DFT results

compound  symmetry  theory  calculated electronic band gap [eV]
Be2Zn2MgTe5  I-4m2, #119  G0W0 with spin-orbit coupling  2.58